Crystal, Symmetry, System, Method, Result
Al3InP4, Amm2, biaxially strained by +2% in the (100) plane, WC, atomic volume 23 Å3/atom
Ni4Pt, I4/m, -, v2-sregTM, electronic density of states near the Fermi level (within about 0.2 eV) 1.270 states/eV per atom; spin polarization P close to the Fermi level -72.90 %; largest local magnetic moment (spin contribution) 0.704 μ_B